DFT results

formula; symmetry; case; method; remark; result
FeCo2Ni2 (10-11); R-3m; 4.2 Å film; PBEsol+DMFT; -; "largest long-lived d-shell local moment in the paramagnetic state 2.449 μB; largest unscreened (instantaneous) d-shell local moment 2.707 μB"
TiV2C2; -; (11-20) film, about 7 Å thick (on the ordered crystal's own axes); PBEsol+DMFT; -; "largest long-lived d-shell local moment in the paramagnetic state 0.436 μB; largest unscreened (instantaneous) d-shell local moment 1.897 μB; quasi-particle mass in units of the bare band mass 1.287"
A15 V3Sb; Pm-3n; As substituting for Sb, 1 in 8; PBEsol+DMFT; -; "largest long-lived d-shell local moment in the paramagnetic state 0.170 μB; largest unscreened (instantaneous) d-shell local moment 1.908 μB"
Fe2NiGa; P4/mmm; Pt substituting for Ni, 12.5% Pt; PBEsol+DMFT; -; "largest long-lived d-shell local moment in the paramagnetic state 1.966 μB; largest unscreened (instantaneous) d-shell local moment 2.411 μB"
FeIr6Pt; P4/mmm; substitutional Ag on the Ir site (Ag_Ir) (next to 2 Fe, 8 Ir and 2 Pt), 1 in 24; PBEsol+DMFT; -; "largest long-lived d-shell local moment in the paramagnetic state 1.481 μB; largest unscreened (instantaneous) d-shell local moment 2.301 μB"
hcp cobalt metal; P63/mmc; -; PBEsol+DMFT; -; "largest long-lived d-shell local moment in the paramagnetic state 0.623 μB; largest unscreened (instantaneous) d-shell local moment 1.577 μB; quasi-particle mass in units of the bare band mass 1.977"
Y2Ni2Cu3; C2/m; -; PBEsol+DMFT; -; "largest long-lived d-shell local moment in the paramagnetic state 0.064 μB; largest unscreened (instantaneous) d-shell local moment 0.992 μB; quasi-particle mass in units of the bare band mass 1.159"
FeNi5 (010); Cmmm; 10.4 Å film; PBEsol+DMFT; -; "largest long-lived d-shell local moment in the paramagnetic state 2.449 μB; largest unscreened (instantaneous) d-shell local moment 2.697 μB"
MgCd3Zn2O6; Cm; substitutional Mn on the Zn site (Mn_Zn) (site 1 of 2), 1 in 4; PBEsol+DMFT; -; "largest long-lived d-shell local moment in the paramagnetic state 4.803 μB; largest unscreened (instantaneous) d-shell local moment 4.822 μB"
MgCrP2O7; C2; neutral vacancy on the O sublattice (V_O) (site 4 of 4), 33-atom cell; PBEsol+DMFT; -; "largest long-lived d-shell local moment in the paramagnetic state 3.926 μB; largest unscreened (instantaneous) d-shell local moment 3.969 μB"
BaNi2Si; Pmmn; (100) surface, 4.0 Å film; PBEsol+DMFT; -; "largest long-lived d-shell local moment in the paramagnetic state 0.028 μB; largest unscreened (instantaneous) d-shell local moment 0.916 μB; quasi-particle mass in units of the bare band mass 1.150"
Sr2CuCrO3S; P4/nmm; (100) surface, 7.7 Å film; PBEsol+DMFT; -; "largest long-lived d-shell local moment in the paramagnetic state 2.902 μB; largest unscreened (instantaneous) d-shell local moment 3.048 μB"
alpha-Cr5Al8; R3m; -; PBEsol+DMFT; -; "largest long-lived d-shell local moment in the paramagnetic state 1.023 μB; largest unscreened (instantaneous) d-shell local moment 2.250 μB"
SrLa3Ti4O12; Pmm2; substitutional N on the O site (N_O) (site 2 of 6), 1 in 24; PBEsol+DMFT; -; "largest long-lived d-shell local moment in the paramagnetic state 0.414 μB; largest unscreened (instantaneous) d-shell local moment 1.345 μB"
D03 Cu3Al; -; substitutional Pd on the Al site (Pd_Al), 1 in 8; PBEsol+DMFT; -; "largest long-lived d-shell local moment in the paramagnetic state 0.016 μB; largest unscreened (instantaneous) d-shell local moment 0.593 μB"
Fe4IrAl5 (110); P4/mmm; 4.1 Å film; PBEsol+DMFT; -; "largest long-lived d-shell local moment in the paramagnetic state 1.775 μB; largest unscreened (instantaneous) d-shell local moment 2.272 μB; quasi-particle mass in units of the bare band mass 3.829"
MnFeNi2; R3m; -; PBEsol+DMFT; -; "largest long-lived d-shell local moment in the paramagnetic state 0.648 μB; largest unscreened (instantaneous) d-shell local moment 2.183 μB; quasi-particle mass in units of the bare band mass 1.786"
K2VBr6 (001); C2/m; 5.9 Å film; PBEsol+DMFT; -; "largest long-lived d-shell local moment in the paramagnetic state 1.130 μB; largest unscreened (instantaneous) d-shell local moment 1.743 μB"
Ta2Fe7NiRh2; Cmm2; close pair; PBEsol+DMFT; -; "largest long-lived d-shell local moment in the paramagnetic state 1.450 μB; largest unscreened (instantaneous) d-shell local moment 2.173 μB"
MgMnO2; C2/m; neutral Li interstitial, 32-atom cell; PBEsol+DMFT; -; "largest long-lived d-shell local moment in the paramagnetic state 4.850 μB; largest unscreened (instantaneous) d-shell local moment 4.864 μB"
Ti4MnCu; P4/mmm; neutral Ti-on-Cu antisite (Ti_Cu), 24-atom cell; PBEsol+DMFT; -; "largest long-lived d-shell local moment in the paramagnetic state 0.906 μB; largest unscreened (instantaneous) d-shell local moment 1.894 μB"
La2Ru3Co; R-3m; neutral La-on-Co antisite (La_Co), 24-atom cell; PBEsol+DMFT; -; "largest long-lived d-shell local moment in the paramagnetic state 0.503 μB; largest unscreened (instantaneous) d-shell local moment 1.566 μB"
MnNi6Sb; P-6m2; -; PBEsol+DMFT; not the ground state; "largest long-lived d-shell local moment in the paramagnetic state 3.643 μB; largest unscreened (instantaneous) d-shell local moment 3.781 μB"
C15 LaFe2; -; neutral La-on-Fe antisite (La_Fe), 24-atom cell; PBEsol+DMFT; -; "largest long-lived d-shell local moment in the paramagnetic state 1.750 μB; largest unscreened (instantaneous) d-shell local moment 2.363 μB"